Simulation summary

Compound	System	Theory	Remark	Result
amorphous SiO2 with 4.1 OH per nm²	reaction O-H* + MoCl5 → O-MoCl4* + HCl at a full inhibitor layer of pivalic acid (bound by tBuCOOH + OH* → C5H9O2* + H2O; 2.8 per nm²), 1.45 nm² cell	r²SCAN+rVV10	one patch of a glass that a learned potential made; the slab has a lower form	TS bond length of the reacting H–Cl pair 1.34 Å; TS bond length of the reacting Mo–O pair 2.03 Å; TS bond length of the reacting O–H pair 1.56 Å; TS bond length of the reacting Mo–Cl pair 2.61 Å
amorphous HfO2 surface bearing 6.7 OH groups per nm²	reaction O-H* + HfCl4 → O-HfCl3* + HCl at a full inhibitor layer of bis(dimethylamino)dimethylsilane (bound by SiMe2(NMe2)2 + H* → SiC4H12N* + C2H7N; 1.7 per nm²), surface cell area 1.19 nm²	r²SCAN+rVV10	one patch of a glass that a learned potential made	TS bond length of the reacting H–Cl pair 1.39 Å; TS bond length of the reacting Hf–O pair 2.11 Å; TS bond length of the reacting O–H pair 1.50 Å; TS bond length of the reacting Hf–Cl pair 3.10 Å
amorphous Al2O3 with 7.2 OH per nm²	reaction O-H* + MoO2Cl2 → O-MoO2Cl* + HCl at a full inhibitor layer of butyl(dimethylamino)dimethylsilane (bound by SiMe2(nBu)(NMe2) + H* → SiC6H15* + C2H7N; 2.7 per nm²), 1.11 nm² cell	r²SCAN+rVV10	one patch of a glass that a learned potential made; the slab has a lower form	TS bond length of the reacting H–Cl pair 1.38 Å; TS bond length of the reacting Mo–O pair 2.03 Å; TS bond length of the reacting O–H pair 1.55 Å; TS bond length of the reacting Mo–Cl pair 2.74 Å